At the HSE06 on r2SCAN geometries level, an O atom (bonded to 3 In; 3.49 Å from the defect) at an O vacancy holding two H (charge 0; as two H on metals; the missing O was bonded to 2 In and 1 Ga; nearest metals Ga at 1.8 Å, In at 2.3 Å, In at 2.4 Å, Ga at 3.2 Å and Ga at 3.4 Å) in a-InGaZnO4 at a low density of 5.24 g/cm³ (remark: such values missed their lab check; a learned potential made the glass) shows a ¹⁷O QCC (C_Q) of 6.02 MHz.

According to r2SCAN with semicore states, an O atom (bonded to 2 In and 1 Ga at 1.84 to 2.22 Å) in amorphous In-Ga-Zn oxide (In:Ga:Zn = 2:2:1) (defect-free, quenched sample 6) (remark: such values missed their lab check; a learned potential made the glass) has a ¹⁷O QCC (C_Q) of 5.02 MHz.